Crystal & Symmetry & Functional & Theoretical energy by which the lowest direct gap exceeds the band gap with the DD-RSH-CAM functional [eV] \\
\hline
monoclinic B$_4$C & Cm & DD-RSH-CAM & 0.32 \\
tetragonal ordered AgIn$_{0.5}$Ga$_{0.5}$Se$_2$ & I$\bar{4}$ & DD-RSH-CAM with spin-orbit coupling & 0.00 \\
Ga2AlN3 & Cmc21 & DD-RSH-CAM with spin-orbit coupling & 0.00 \\
orthorhombic In$_2$MgAg$_2$S$_5$ & C222$_1$ & DD-RSH-CAM with spin-orbit coupling & 0.00 \\